[DFT-HSE06] TaTiMg in No. 129: DOS near EF (about ±0.4 eV) = 0.668 states/eV per atom